Al(N(CH3)2)(dmap) adsorbed on Al/Cu-terminated θ-CuAl2(101), dmap: 1-dimethylamino-2-propoxide / rev-vdW-DF2 / Bader charge on the adsorbate (net) 0.18 e / adsorption-induced work function shift Δφ for a surface area of 1.88 nm² per adsorbate -1.52 eV / highest harmonic wavenumber of the adsorbate 3052 cm-1
Hf(NEtMe)4 adsorbed on bare GaAs(110), intact molecule, surface coverage 0.55 nm^-2 / r²SCAN+rVV10 / Bader charge on the adsorbate (net, positive for electron loss) 0.06 e / change in vacuum level on adsorption -0.74 eV
adsorbed RuCl2(CO)3 on the aluminum-terminated (100) surface of RuAl already bearing 1.9 CH3CH(CH2)CH3 per square nanometer, surface cell area 1.07 nm² / rev-vdW-DF2 (remark: it may split as it lands) / Bader charge on the adsorbate (net) -1.81 e / change in surface work function after adsorption 0.75 eV / highest harmonic wavenumber of the adsorbate 2022 cm-1
CHCHCHCHC surface species on C54-TiSi2(131) with Si and Ti in the outermost layer (axis lengths a < b < c) / rev-vdW-DF2 / Bader charge on the adsorbate (net) -2.94 e / adsorption-induced work function shift Δφ for a surface area of 1.11 nm² per adsorbate -0.30 eV / highest harmonic wavenumber of the adsorbate 3084 cm-1